orthorhombic Sc3TiRh4AsTe3 (I222, no. 23) was studied in r2SCAN with the gap of HSE06, with independent particles, where its extinction coefficient k of the film at 365 nm equals 2.46 and its optical constant n of the film at a wavelength of 365 nm equals 3.54.

Within r2SCAN, with independent particles, hexagonal strontium indium arsenide SrIn2As2 (P6_3/mmc, no. 194) is found to have an extinction coefficient k of the film at 365 nm of 2.57 and an optical constant n of the film at a wavelength of 365 nm of 3.86.

3R-MoTe2 was studied in r2SCAN with the gap of HSE06, with independent particles, where its extinction coefficient k of the film at 365 nm equals 2.20 and its optical constant n of the film at a wavelength of 365 nm equals 3.85.

cubic Ta-Re-Mn compound Ta2ReMn (Fm-3m, no. 225) was studied in r2SCAN+rVV10, with independent particles, where its extinction coefficient k of the film at 365 nm equals 3.50 and its optical constant n of the film at a wavelength of 365 nm equals 3.42.

Within r2SCAN, with independent particles, rhombohedral SrGe3Si4 (R-3m, no. 166) is found to have an extinction coefficient k of the film at 365 nm of 2.38 and an optical constant n of the film at a wavelength of 365 nm of 4.22.

half-Heusler ScNiBi (F-43m, no. 216) was studied in r2SCAN with the gap of HSE06, with independent particles, where its extinction coefficient k of the film at 365 nm equals 2.31 and its optical constant n of the film at a wavelength of 365 nm equals 3.31.

Within r2SCAN+U with the gap of HSE06, with independent particles, tetragonal copper cadmium oxide Cu2CdO4 (I4_1/a, no. 88) is found to have an extinction coefficient k of the film at 365 nm of 1.47 and an optical constant n of the film at a wavelength of 365 nm of 3.76.

Within r2SCAN with the gap of HSE06, with independent particles, cubic Ca6CSb2O (Fm-3m, no. 225) is found to have an extinction coefficient k of the film at 365 nm of 2.05 and an optical constant n of the film at a wavelength of 365 nm of 3.15.

Within r2SCAN, with independent particles, monoclinic Sc4Te4Se (C2/m, no. 12) is found to have an extinction coefficient k of the film at 365 nm of 1.43 and an optical constant n of the film at a wavelength of 365 nm of 2.81.

cubic magnesium silver antimonide MgAgSb (F-43m, no. 216) was studied in r2SCAN, with independent particles, where its extinction coefficient k of the film at 365 nm equals 3.93 and its optical constant n of the film at a wavelength of 365 nm equals 3.03.

Within r2SCAN with the gap of HSE06, with independent particles, MgNb2O4 (Pnnm) is found to have an extinction coefficient k of the film at 365 nm of 0.86 and an optical constant n of the film at a wavelength of 365 nm of 3.37.

Within r2SCAN with the gap of HSE06, with independent particles, cubic lithium scandium platinum silicide LiScPtSi (F-43m, no. 216) is found to have an extinction coefficient k of the film at 365 nm of 3.02 and an optical constant n of the film at a wavelength of 365 nm of 3.74.

Within r2SCAN with the gap of HSE06, with independent particles, triclinic Rh3Ir5Sb8Se6S2 (P1, no. 1) is found to have an extinction coefficient k of the film at 365 nm of 2.67 and an optical constant n of the film at a wavelength of 365 nm of 4.07.

tetragonal rhodium vanadium oxide RhVO4 (P4_3, no. 78) was studied in r2SCAN+U with the gap of HSE06, with independent particles, where its extinction coefficient k of the film at 365 nm equals 1.89 and its optical constant n of the film at a wavelength of 365 nm equals 2.63.

Within r2SCAN, with independent particles, hexagonal barium platinum antimonide BaPtSb (P-6m2, no. 187) is found to have an extinction coefficient k of the film at 365 nm of 1.11 and an optical constant n of the film at a wavelength of 365 nm of 2.46.

hexagonal WC (P-6m2) was studied in r2SCAN, with independent particles, where its extinction coefficient k of the film at 365 nm equals 2.58 and its optical constant n of the film at a wavelength of 365 nm equals 4.28.

Within r2SCAN+U with the gap of HSE06, with independent particles, tetragonal cobalt vanadium oxide CoVO4 (P4_3, no. 78) is found to have an extinction coefficient k of the film at 365 nm of 1.06 and an optical constant n of the film at a wavelength of 365 nm of 3.84.

Within r2SCAN, with independent particles, Ti3Re2FeO (Fd-3m) is found to have an extinction coefficient k of the film at 365 nm of 3.50 and an optical constant n of the film at a wavelength of 365 nm of 2.86.

monoclinic ordered Sb2Te0.5Se2.5 (P2_1/m, no. 11) was studied in r2SCAN+rVV10 with the gap of HSE06, with independent particles, where its extinction coefficient k of the film at 365 nm equals 3.45 and its optical constant n of the film at a wavelength of 365 nm equals 3.46.

Within r2SCAN, with independent particles, tetragonal Er-Sc-Zr-Ru compound ErScZr2Ru4 (P4/mmm, no. 123) is found to have an extinction coefficient k of the film at 365 nm of 2.48 and an optical constant n of the film at a wavelength of 365 nm of 3.74.

Within r2SCAN, with independent particles, rhombohedral CuGe3Si (R-3m, no. 166) is found to have an extinction coefficient k of the film at 365 nm of 2.19 and an optical constant n of the film at a wavelength of 365 nm of 3.83.

Within r2SCAN+rVV10, with independent particles, Ta2W3Si10 (I4/mmm) is found to have an extinction coefficient k of the film at 365 nm of 2.43 and an optical constant n of the film at a wavelength of 365 nm of 4.08.

Ir2MoO6 (P42/mnm) was studied in r2SCAN+U, with independent particles, where its extinction coefficient k of the film at 365 nm equals 0.96 and its optical constant n of the film at a wavelength of 365 nm equals 2.75.

orthorhombic PbSc2Te3Se (Pnma, no. 62) was studied in r2SCAN with the gap of HSE06, with independent particles, where its extinction coefficient k of the film at 365 nm equals 2.34 and its optical constant n of the film at a wavelength of 365 nm equals 3.42.

Within r2SCAN, with independent particles, orthorhombic ordered Ta1.5Nb0.5MoCN2 (Amm2, no. 38) is found to have an extinction coefficient k of the film at 365 nm of 2.21 and an optical constant n of the film at a wavelength of 365 nm of 4.01.

orthorhombic platinum gallium silicide PtGaSi (Cmce, no. 64) was studied in r2SCAN, with independent particles, where its extinction coefficient k of the film at 365 nm equals 2.44 and its optical constant n of the film at a wavelength of 365 nm equals 3.01.

tetragonal Sc-Mg-Hf-Os compound Sc4MgHfOs4 (P4/m, no. 83) was studied in r2SCAN, with independent particles, where its extinction coefficient k of the film at 365 nm equals 3.13 and its optical constant n of the film at a wavelength of 365 nm equals 2.79.

orthorhombic Sc3Os2IrGe2B (Amm2, no. 38) was studied in r2SCAN, with independent particles, where its extinction coefficient k of the film at 365 nm equals 2.54 and its optical constant n of the film at a wavelength of 365 nm equals 3.49.

rhombohedral Zr2CoNiGeSb (R3m, no. 160) was studied in r2SCAN with the gap of HSE06, with independent particles, where its extinction coefficient k of the film at 365 nm equals 2.78 and its optical constant n of the film at a wavelength of 365 nm equals 4.39.

Within r2SCAN, with independent particles, rock-salt ScSe (Fm-3m) is found to have an extinction coefficient k of the film at 365 nm of 0.47 and an optical constant n of the film at a wavelength of 365 nm of 2.24.

Within r2SCAN, with independent particles, monoclinic gallium aluminum oxide Ga2Al3O8 (C2/m, no. 12) is found to have an extinction coefficient k of the film at 365 nm of 0.07 and an optical constant n of the film at a wavelength of 365 nm of 1.65.

Within r2SCAN with the gap of HSE06, with independent particles, half-Heusler ScRhTe is found to have an extinction coefficient k of the film at 365 nm of 2.08 and an optical constant n of the film at a wavelength of 365 nm of 3.30.